Calculated properties

r2SCAN predicts that hexagonal Eu2Ir9B6 [P6/mmm, hexagonal] has a density of 14.66 g/cm³, an energy above competing phases of -13 meV/atom, a cohesive energy of 6.77 eV/atom and a states at Fermi level of 0.63 per eV per atom.
r2SCAN gives orthorhombic Ti2NbN2 [Immm, orthorhombic] a magnetic moment of 0.00 μB per atom.
r2SCAN predicts that tetragonal Na4Fe2ZnP4 [I-42m, tetragonal] has a formation energy of -0.41 eV per atom.
r2SCAN predicts that orthorhombic K2PdAs2 [Cmcm, orthorhombic] has a density of 4.14 g/cm³, a cohesive energy of 2.75 eV/atom and a states at Fermi level of 0.651 per eV per atom.
PBE gives Ag3NbSe4 [P-43m] a formation energy of -0.45 eV per atom.
r2SCAN predicts that TlBiF4 [P21/m] has a formation energy of -2.38 eV per atom.
the RPA on formation and cohesion (on PBEsol's orbitals) gives monoclinic Sr2Ti3O8 [C2/m, monoclinic] a cohesive energy by the RPA of 5.97 eV per atom.
HSE06 gives tetragonal ordered Hg0.5Zn0.5Po [I-42d, tetragonal] a calculated band gap of 0.00 eV.
r2SCAN+rVV10 gives triclinic AgSbF9 [P1, triclinic] a density of 4.53 g/cm³, an energy above competing phases of 65 meV/atom and a cohesive energy of 2.97 eV/atom.
r2SCAN gives monoclinic RbInAl2 [C2, monoclinic] a formation energy of -0.08 eV per atom.
HSEsol gives tetragonal NaCd2GaTe4 [I-4m2, tetragonal] a calculated band gap of 0.00 eV.
HSE06 predicts that cubic CsRb3AuCl3 [Pm-3m, cubic] has a calculated band gap of 4.08 eV.
r2SCAN+U gives cubic TlNbF6 [Fm-3m, cubic] a formation energy of -3.08 eV per atom.
r2SCAN+rVV10 gives cubic perovskite CsCaCl3 [Pm-3m] a formation energy of -2.69 eV per atom.
PBE gives cubic PaPt3 [Pm-3m, cubic] a magnetic moment of 0.20 μB per atom.
PBE gives orthorhombic CeMn2Co3P3 [Cmcm, orthorhombic] a magnetic moment of 0.00 μB per atom.
r2SCAN+rVV10 gives orthorhombic Cs4CoO2I2 [Immm, orthorhombic] a volume of 39.7 Å³ per atom.
r2SCAN+rVV10 predicts that rhombohedral Ac2Te2Se [R-3m, rhombohedral] has a magnetic moment of 0.00 μB per atom.
r2SCAN+rVV10 gives W2MoTe6 [Cmcm] a density of 8.83 g/cm³, an energy above competing phases of 19 meV/atom and a cohesive energy of 4.36 eV/atom.
r2SCAN predicts that orthorhombic CsCo2S3 [Cmcm, orthorhombic] has a volume of 25.4 Å³ per atom.
r2SCAN+rVV10 predicts that TlMn3O6 [C2/m] has a volume of 14.1 Å³ per atom.
r2SCAN predicts that Tl2CO3 [R32] has a calculated band gap of 2.90 eV.
PBE predicts that tetragonal AgPO3 [I4122, tetragonal] has a formation energy of -1.49 eV per atom.
r2SCAN+D4 gives monoclinic SbHCl2 [P21/m, monoclinic] a lattice energy of 69.0 kJ/mol and a lattice energy without the dispersion term of 44.7 kJ/mol.
r2SCAN gives rhombohedral Y2Ni9Be8 [R-3m, rhombohedral] a magnetic moment of 0.00 μB per atom.
r2SCAN predicts that LiEuH3 [Pm-3m] has a magnetic moment of 1.40 μB per atom.
r2SCAN gives monoclinic ordered Ta0.5Nb0.5O2I [P21/m, monoclinic] a calculated band gap of 0.93 eV.
optB86b-vdW predicts that orthorhombic IrSBr [Pmmn, orthorhombic] has a formation energy of -0.33 eV per atom.
PBEsol+U+V (U and V by linear response) predicts that MoBr3 [P63/mcm] (element: Mo) has a largest moment of an atom by PBEsol+U+V of 2.22 μB.
HSE06 predicts that monoclinic TlP6Cl [Cm, monoclinic] has a calculated band gap of 1.49 eV.
r2SCAN+D4 gives triclinic SbSeOF7 [P1, triclinic] a density of 3.84 g/cm³ and an energy above competing phases of -31 meV/atom.
r2SCAN+rVV10 gives monoclinic Fe2Cl5 [C2/m, monoclinic] a density of 3.09 g/cm³, an energy above competing phases of 21 meV/atom, a cohesive energy of 3.47 eV/atom and a states at Fermi level of 0.61 per eV per atom.